compound, space group, system, method, remark, result
Ta, "Im-3m, no. 229", Te substituting for Ta at the unstable stacking fault for 1/2[1-11] slip on (110), DFT-r2SCAN, -, Bader charge of Te (on the site nearest the fault plane) -1.07 e; distance from Te to its nearest atom (on the site nearest the fault plane) 2.862 Å; Bader charge of Te (far from the fault) -1.05 e; distance from Te to its nearest atom (far from the fault) 2.926 Å; relaxation volume (far from the fault) 2.9 Å³
amorphous InGaO_x (In/Ga = 2/1), -, "Ga atom (bonded to 5 O at 1.86 to 2.27 Å), pristine, quenched model 2", DFT-r2SCAN, such values missed their lab check; a learned potential made the glass, quadrupole coupling C_Q of ⁷¹Ga -15.4 MHz; field-gradient asymmetry η 0.31
Ge(111):H (1 H per top Ge), -, "etch step (*Ge)3GeF + HF(g) + HF(g) → (*Ge)2GeF2 + *GeH + HF(g) (HF breaking the Ge-Ge back bond, with a second HF as the proton's relay), simulation cell of 1.25 nm²", transition-state theory on rev-vdW-DF2//r2SCAN+rVV10, r2SCAN+rVV10 missed its lab check on barriers, "log10 of the rate constant of crossing the barrier in s⁻¹ (from the adsorbed state, 25 °C) -20.1; log10 of the rate constant of crossing the barrier in s⁻¹ (from the adsorbed state, 250 °C) -6.2; log10 of the rate constant of crossing the barrier in s⁻¹ (from the adsorbed state, 600 °C) 1.1"
InGaZnO4, "P2/m, no. 10", "Cr_Ga, no cation disorder, lowest-energy defect geometry at each charge", DFT-HSE06, the supercell may bias an open shell's anisotropy; not checked against measurements, "slope of the formation energy with tensile biaxial strain in the (001) plane (charge +2, Fermi level at the valence band top) 96 meV/%; slope of the formation energy with tensile strain under uniaxial stress along [100] (charge +2, Fermi level at the valence band top) 2 meV/%"
bare W(110), -, "reaction Ta(NtBu)(NMe2)3 → C10H26N4Ta* + H* (by C-H scission; Ta(NtBu)(NMe2)3 = (tert-butylimido)tris(dimethylamido)tantalum) at a full inhibitor layer of butanethiol (bound by BuSH → C4H9* + S* + ½ H2; 2.7 per nm²), less one molecule per cell,, 1.48 nm² cell, gas at 10 Pa", transition-state theory on r2SCAN+rVV10, "not checked against measurements; an unconfirmed saddle; the inhibitors move aside, over an unknown barrier; with estimated vibrations", Arrhenius activation energy of the reaction from the adsorbed state (250 °C) 0.68 eV; log10 of the prefactor of the reaction from the adsorbed state in s⁻¹ (250 °C) 13.1; log10 of the rate constant of the reaction from the adsorbed state in s⁻¹ (250 °C) 6.6; log10 of the reverse rate constant in s⁻¹ (250 °C) -1.6; log10 of the reaction probability per collision (250 °C) -6.1
amorphous indium gallium zinc oxide with an atomic ratio of In:Ga:Zn = 1:3:2, -, "In atom (bonded to 6 O; to 5 O without the defect; 3.81 Å from the defect) at an O vacancy holding one H (charge +1; as H on metal; the missing O was bonded to 2 Ga and 1 Zn; nearest metals Ga at 1.7 Å, Zn at 1.9 Å, Ga at 2.1 Å, Ga at 2.9 Å and In at 3.5 Å)", LAK on r2SCAN geometries, "such values missed their lab check, which had only other elements; a learned potential made the glass", quadrupole coupling C_Q of ¹¹⁵In 173 MHz
the reaction C2H5* + O* → CH3CH* + OH* on Co(0001), -, -, RPBE//rev-vdW-DF2, -, activation barrier from the separately adsorbed reactants 1.10 eV
"initially bare AlN(10-10) after substitution of 3.2 N per nm², each by 3 Br", -, "reaction N(surface) + 3/2 Br2(g) → 3 Br(surface) + 1/2 N2(g), surface area of 0.93 nm² per cell", rev-vdW-DF2//r2SCAN+rVV10, "not checked against measurements; a rebuilt layer, which a real surface needn't reach", mean reaction energy (from zero up to this coverage) -4.05 eV
"C2H4 on the bare CoSi2(111) surface, terminated by a complete Si-Co-Si trilayer", -, "adsorbed without dissociation, 0.91/nm²", r2SCAN+rVV10, "distant slab atoms move, so it may depend on the cell's size", net Bader charge on the adsorbate -1.20 e; work function change on adsorption -0.48 eV
rearranged a-Si3N4 + F + NH system, -, "recoil ejection of H from the surface, single recoil event of 5.804 eV, outermost H knocked outward at 0° to the surface normal, 1 H-N bond to the substrate, 1.16 nm² supercell at 0 K", r2SCAN molecular dynamics, a learned potential made the glass, force pulling the H back (at 1.71 fs) 5.27 eV/Å; force pulling the H back (at 4 fs) 4.49 eV/Å; force pulling the H back (at 9.06 fs) 0.34 eV/Å; force pulling the H back (at 15.49 fs) -0.02 eV/Å; force pulling the H back (at 22.61 fs) 0.01 eV/Å
gaseous SnClI3, -, name: chlorotriiodotin, ωB97M-V//ωB97X-D3(BJ), not checked against measurements, vertical ionization energy 9.83 eV; adiabatic ionization energy 9.41 eV; adiabatic electron affinity 2.72 eV
vapor-phase SiCl2 insertion into a bond of WF6 producing W(SiCl2F)F5, -, -, transition-state theory with Eckart tunneling on ωB97M-V//ωB97X-D3(BJ), this method missed its lab check on rates; may be far slower at low pressure, "log10 of the rate constant in cm³ molecule⁻¹ s⁻¹ (100 °C, high-pressure limit) -20.9; log10 of the rate constant in cm³ molecule⁻¹ s⁻¹ (200 °C, high-pressure limit) -19.5; log10 of the rate constant in cm³ molecule⁻¹ s⁻¹ (300 °C, high-pressure limit) -18.6; log10 of the rate constant in cm³ molecule⁻¹ s⁻¹ (400 °C, high-pressure limit) -17.9"
antimony-doped wurtzite AlN (33.3% of cation sites), -, "0 GPa, Al32Sb16N48 quasirandom supercell, single configuration, one polar domain", r2SCAN+rVV10, "the gap is narrow, which makes responses unsure", clamped-ion elastic constant C33 366 GPa
Sb in place of one Nb atom 2.2 Å below the Nb(110) surface, -, -, RPBE on rescaled rev-vdW-DF2 geometries, the same calculation in rev-vdW-DF2 missed its lab check on pure metals, "substitution energy (Sb taken from gaseous SbH3 minus 3/2 H2, Nb returned to solid Nb) -1.25 eV; segregation energy (from the like site 4.6 Å deep, negative if this site is favored) 0.51 eV"
gaseous WH2Cl4, -, name: tetrachlorodihydridotungsten, ωB97M-V//ωB97X-D3(BJ), -, Cl 3p share of the orbital emptied by vertical ionization 55 %; H 1s share of the orbital emptied by vertical ionization 25 %; W 5d share of the orbital emptied by vertical ionization 19 %; root-mean-square radius of the orbital emptied by vertical ionization 2.1 Å
elementary step HCOOH* + * → HCOO* + H* on Ni(111), -, -, rev-vdW-DF2, -, O-H distance in the transition state (breaking bond) 1.48 Å; magnitude of the transition state's imaginary frequency (rigid slab) 846 cm-1; net Bader charge on the adsorbate in the transition state -0.45 e; zero-point correction to the forward barrier -0.19 eV